formula  space group  measured  theory  superconducting temperature by isotropic Eliashberg theory [K]
tetragonal LaInSn2  P4/mmm, no. 123  -  isotropic Eliashberg theory in PBEsol  0.8
orthorhombic Nb5W  Cmmm, no. 65  -  isotropic Eliashberg theory in PBEsol  7.5
tetragonal LaIrP  I41md, no. 109  superconducting temperature = 5.3 K  isotropic Eliashberg theory in PBEsol  5.8
MgZn2-type CaCd2  -  -  isotropic Eliashberg theory in PBEsol  0.0
tetragonal ThSbSe  P4/nmm, no. 129  -  isotropic Eliashberg theory in PBEsol  0.0
SrCu2  P6/mmm  -  isotropic Eliashberg theory in PBEsol  0.0
Ti3C2N  P63/mmc  -  isotropic Eliashberg theory in PBEsol  0.6
Nb2BAs  P63/mmc  -  isotropic Eliashberg theory in PBEsol  0.0